DFT results

[GGA-PBEsol] LaRh2B2P (I4/mmm): volume = 14.7 Å³ per atom
[r²SCAN] AlB2-type ScB2 (P6/mmm) (remark: without LO-TO splitting): highest zone-center phonon frequency = 754 cm⁻¹
[GGA-PBEsol] SrMgCu2 (R-3m): lowest optical phonon at the zone centre (negative if imaginary) = 82.80 cm⁻¹, resistivity from phonons at 300 K (in the basal plane) = 8.527 μΩ cm, resistivity from phonons at 300 K (along c) = 18.43 μΩ cm, electron-phonon coupling constant λ = 0.308, electrons' mean free path at 300 K = 12.03 nm
[GLLB-SC] zinc-blende SiGe (F-43m), at 6 GPa: calculated smallest direct gap = 2.885 eV
[r2SCAN+rVV10] Sn2Ge2S2TeSe (Pm): formation energy = -0.34 eV per atom
[r²SCAN] Ca2MgPAs (Cmc2_1), +0.8% biaxial strain in the (010) plane: static dielectric constant = 14.7
[r²SCAN] InAl3N4 (Amm2), +3% biaxial strain in the (001) plane: longest distance from N to its first shell of neighbours = 2.128 Å, strain normal to the (001) plane = -3.591 %
[GGA-PBEsol] Au2Sn (I4/mcm): resistivity at 300 K = 19.0 μΩ cm